{"compound": "N vacancy with added H near the Al₂O₃/GaN(0001) interface", "system": "in the GaN, 4.1 Å away from interface 1 with Al₂O₃, gallium face (0001)", "method": "r2SCAN meta-GGA", "remark": "one site in one model; shallow levels aren't counted; the passivant doesn't stay bonded at the defect", "q(EF = E_VBM), GaN [e]": 2, "thermodynamically stable charge state at EF = E_CBM in GaN [e]": 0.00}
{"compound": "V_O–F pair near the SiO₂/GaN heterointerface on the polar faces", "system": "GaN(0001̄)/a-SiO₂, N face, interface 2, distance 1.4 Å into a-SiO₂", "method": "TASK", "remark": "one site in one model; shallow levels aren't counted; its depth differs with its charge", "q(EF = E_VBM), GaN [e]": 1, "thermodynamically stable charge state at EF = E_CBM in GaN [e]": -1}
{"compound": "Al vacancy near the heterointerface of Al₀.₂₅Ga₀.₇₅N grown pseudomorphically on GaN(0001)", "system": "3.5 Å deep in Al₀.₂₅Ga₀.₇₅N, from interface 2 (N-polar (0001̄) GaN against Al₀.₂₅Ga₀.₇₅N), 4-fold N coordinated", "method": "HISS", "remark": "one site in one model; shallow levels aren't counted; the defect moves or rebonds away from this site; a broken-symmetry spin state", "q(EF = E_VBM), GaN [e]": 4, "thermodynamically stable charge state at EF = E_CBM in GaN [e]": -3}
{"compound": "an N vacancy with added F near the interface of Si3N4 on the polar faces of GaN", "system": "6.0 Å into the GaN from interface 2, the N face, (000-1), of GaN against Si3N4", "method": "TASK", "remark": "one site in one model; shallow levels aren't counted", "q(EF = E_VBM), GaN [e]": 2, "thermodynamically stable charge state at EF = E_CBM in GaN [e]": 0.00}
{"compound": "O vacancy with added N near the HfO₂/GaN(0001) interface", "system": "GaN(0001)/a-HfO₂, Ga face, interface 1, distance 0.8 Å into a-HfO₂", "method": "r2SCAN meta-GGA", "remark": "one site in one model; shallow levels aren't counted; includes a wider rearrangement of the stack; a more oxidized form may be more stable", "q(EF = E_VBM), GaN [e]": 3, "thermodynamically stable charge state at EF = E_CBM in GaN [e]": -1}